Simulation summary

DFT (r2SCAN) predicts that ThCr2Si2-type ScCo2Si2 has a theoretical band gap of 0.00 eV. PBEsol+DMFT at 600 K, paramagnetic gives KNb4O5F (P4/mmm) a mass enhancement by DMFT of 1.16, an electronic heat capacity coefficient γ by DMFT, per formula unit of 7.7 mJ/(mol K²), an instantaneous local moment by DMFT of 1.537 μB, a lasting local moment by DMFT of 0.15 μB and a paramagnet's gap by DMFT of 0.0 eV.